{"compound": "ErMnIr4", "space_group": "F-43m", "method": "PBEsol+DMFT", "remark": "not the ground state", "maximum long-time d-shell magnetic moment in the paramagnetic phase [μ_B]": 4.122, "highest instantaneous on-site magnetic moment of the d electrons [μ_B]": 4.195}
{"compound": "Zr3V3C2N4", "space_group": "P3m1", "method": "PBEsol", "enthalpy of formation [eV per atom]": -1.20}